{"compound": "amorphous Ga-Zn oxide (Ga:Zn = 1:1)", "system": "Zn atom (bonded to 4 O; 3.78 Å from the defect) at interstitial H (charge -1; as H on metal; nearest metals Zn at 1.7 Å, Zn at 1.8 Å, Ga at 2.5 Å, Zn at 3.1 Å and Ga at 3.3 Å)", "method": "DFT-r2SCAN", "remark": "not checked against measurements; a learned potential made the glass; usually not the lowest form at this charge; without the cell's charged background, about 0.2 eV higher per unit of positive charge; with the core hole its sign may differ", "initial-state Zn 1s core-level binding energy shift relative to the Zn average in the defect-free film [eV]": 0.16, "Zn 1s binding energy shift in the initial-state approximation, relative to the same atom without the defect [eV]": -0.01}
{"compound": "amorphous oxide with a metal composition of In:Ga:Zn = 1:4:1", "system": "Zn atom (bonded to 5 O; to 4 O without the defect; 3.70 Å from the defect) at an O vacancy holding one H (charge -1; as H on metal; the missing O was bonded to 3 Ga; nearest metals Ga at 1.8 Å, Ga at 2.0 Å, Ga at 2.3 Å, In at 2.8 Å and Ga at 2.9 Å)", "method": "DFT-r2SCAN", "remark": "not checked against measurements; a learned potential made the glass; metals trap two of the electrons, and in HSE06 such forms are almost never as stable as charge +1; includes a lasting rearrangement of the glass; without the cell's charged background, about 0.2 eV higher per unit of positive charge; with the core hole its sign may differ", "initial-state Zn 1s core-level binding energy shift relative to the Zn average in the defect-free film [eV]": 0.03, "Zn 1s binding energy shift in the initial-state approximation, relative to the same atom without the defect [eV]": -0.21}
{"compound": "indium zinc oxide (amorphous, 1 In per 3 Zn)", "system": "Zn atom (bonded to 4 O; 3.24 Å from the defect) at interstitial H (charge -1; as H on metal; nearest metals Zn at 1.7 Å, Zn at 1.7 Å, Zn at 2.5 Å, Zn at 2.7 Å and Zn at 2.8 Å)", "method": "DFT-r2SCAN", "remark": "not checked against measurements; a learned potential made the glass; usually not the lowest form at this charge; without the cell's charged background, about 0.2 eV higher per unit of positive charge; with the core hole its sign may differ", "initial-state Zn 1s core-level binding energy shift relative to the Zn average in the defect-free film [eV]": -0.69, "Zn 1s binding energy shift in the initial-state approximation, relative to the same atom without the defect [eV]": -0.16}
{"compound": "melt-quenched amorphous InGaZnO4 (quench rate 270 K/ps)", "system": "Zn atom (bonded to 4 O; to 3 O without the defect; 3.82 Å from the defect) at interstitial H (charge -1; as H on metal; nearest metals Zn at 1.6 Å, Zn at 1.8 Å, In at 2.7 Å, Zn at 3.2 Å and Zn at 3.6 Å)", "method": "DFT-r2SCAN", "remark": "not checked against measurements; a learned potential made the glass; the structure isn't a minimum in HSE06; usually not the lowest form at this charge; without the cell's charged background, about 0.2 eV higher per unit of positive charge; with the core hole its sign may differ", "initial-state Zn 1s core-level binding energy shift relative to the Zn average in the defect-free film [eV]": -0.14, "Zn 1s binding energy shift in the initial-state approximation, relative to the same atom without the defect [eV]": -0.41}
{"compound": "amorphous oxide with a metal composition of In:Ga:Zn = 1:3:2", "system": "Zn atom (bonded to 4 O; 2.84 Å from the defect) at interstitial H (charge -1; as a hydroxyl; nearest metals Zn at 2.4 Å, Zn at 2.5 Å, Zn at 2.8 Å, In at 2.9 Å and Ga at 2.9 Å)", "method": "DFT-r2SCAN", "remark": "not checked against measurements; a learned potential made the glass; metals trap two of the electrons, and in HSE06 such forms are almost never as stable as charge +1; without the cell's charged background, about 0.2 eV higher per unit of positive charge; with the core hole its sign may differ", "initial-state Zn 1s core-level binding energy shift relative to the Zn average in the defect-free film [eV]": -0.23, "Zn 1s binding energy shift in the initial-state approximation, relative to the same atom without the defect [eV]": 0.00}
{"compound": "amorphous oxide with a metal composition of In:Ga:Zn = 3:1:2", "system": "Zn atom (bonded to 4 O; 3.04 Å from the defect) at interstitial H (charge -1; as a hydroxyl; nearest metals Zn at 2.4 Å, Zn at 2.4 Å, Zn at 2.5 Å, In at 2.8 Å and In at 2.9 Å)", "method": "DFT-r2SCAN", "remark": "not checked against measurements; a learned potential made the glass; metals trap two of the electrons, and in HSE06 such forms are almost never as stable as charge +1; without the cell's charged background, about 0.2 eV higher per unit of positive charge; with the core hole its sign may differ", "initial-state Zn 1s core-level binding energy shift relative to the Zn average in the defect-free film [eV]": -0.40, "Zn 1s binding energy shift in the initial-state approximation, relative to the same atom without the defect [eV]": -0.16}
{"compound": "amorphous oxide with a metal composition of In:Ga:Zn = 2:1:2", "system": "Zn atom (neighbours O at 1.94, 2.04, 2.07, 2.11 and 2.24 Å; nearest metal Zn at 2.78 Å), defect-free, quenched sample 3", "method": "DFT-r2SCAN", "remark": "not checked against measurements; a learned potential made the glass", "initial-state Zn 1s core-level binding energy shift relative to the Zn average in the defect-free film [eV]": -0.14}
{"compound": "amorphous oxide with a metal composition of In:Ga:Zn = 2:1:1", "system": "Zn atom (bonded to 4 O; 3.59 Å from the defect) at an O vacancy (charge 0; the missing O was bonded to 3 In and 1 Zn; nearest metals Zn at 1.7 Å, In at 2.1 Å, In at 2.1 Å, In at 2.6 Å and In at 3.5 Å)", "method": "DFT-r2SCAN", "remark": "not checked against measurements; a learned potential made the glass; with the core hole its sign may differ", "initial-state Zn 1s core-level binding energy shift relative to the Zn average in the defect-free film [eV]": 0.00, "Zn 1s binding energy shift in the initial-state approximation, relative to the same atom without the defect [eV]": -0.17}
{"compound": "amorphous oxide with a metal composition of In:Ga:Zn = 2:2:1", "system": "Zn atom (bonded to 5 O; 3.37 Å from the defect) at interstitial H (charge -1; as H on metal; nearest metals In at 1.9 Å, In at 2.0 Å, Ga at 2.8 Å, Ga at 3.0 Å and In at 3.3 Å)", "method": "DFT-r2SCAN", "remark": "not checked against measurements; a learned potential made the glass; usually not the lowest form at this charge; without the cell's charged background, about 0.2 eV higher per unit of positive charge; with the core hole its sign may differ", "initial-state Zn 1s core-level binding energy shift relative to the Zn average in the defect-free film [eV]": 0.03, "Zn 1s binding energy shift in the initial-state approximation, relative to the same atom without the defect [eV]": 0.10}
{"compound": "amorphous In-Ga-Zn oxide (In:Ga:Zn = 1:2:1)", "system": "Zn atom (bonded to 3 O; 3.98 Å from the defect) at interstitial H (charge -1; as a hydroxyl; nearest metals Zn at 2.4 Å, Ga at 2.5 Å, Zn at 2.6 Å, Ga at 2.7 Å and Zn at 2.7 Å)", "method": "DFT-r2SCAN", "remark": "not checked against measurements; a learned potential made the glass; it may ionize in a larger cell; metals trap two of the electrons, and in HSE06 such forms are almost never as stable as charge +1; without the cell's charged background, about 0.2 eV higher per unit of positive charge; with the core hole its sign may differ", "initial-state Zn 1s core-level binding energy shift relative to the Zn average in the defect-free film [eV]": 0.70, "Zn 1s binding energy shift in the initial-state approximation, relative to the same atom without the defect [eV]": -0.04}
{"compound": "gallium zinc oxide (amorphous, 1 Ga per 5 Zn)", "system": "Zn atom (bonded to 4 O; 2.45 Å from the defect) at interstitial H (charge +1; as a hydroxyl; nearest metals Zn at 2.4 Å, Zn at 2.6 Å, Zn at 2.6 Å, Zn at 2.6 Å and Zn at 2.7 Å)", "method": "DFT-r2SCAN", "remark": "not checked against measurements; a learned potential made the glass; without the cell's charged background, about 0.2 eV higher per unit of positive charge; with the core hole its sign may differ", "initial-state Zn 1s core-level binding energy shift relative to the Zn average in the defect-free film [eV]": 0.18, "Zn 1s binding energy shift in the initial-state approximation, relative to the same atom without the defect [eV]": 0.18}
{"compound": "indium zinc oxide (amorphous, 1 In per 1 Zn)", "system": "Zn atom (bonded to 4 O; 2.23 Å from the defect) at an O vacancy (charge +2; the missing O was bonded to 1 In and 3 Zn; nearest metals Zn at 1.9 Å, In at 2.1 Å, Zn at 2.2 Å, Zn at 3.1 Å and Zn at 3.2 Å)", "method": "DFT-r2SCAN", "remark": "not checked against measurements; a learned potential made the glass; without the cell's charged background, about 0.2 eV higher per unit of positive charge; with the core hole its sign may differ", "initial-state Zn 1s core-level binding energy shift relative to the Zn average in the defect-free film [eV]": 0.59, "Zn 1s binding energy shift in the initial-state approximation, relative to the same atom without the defect [eV]": 0.70}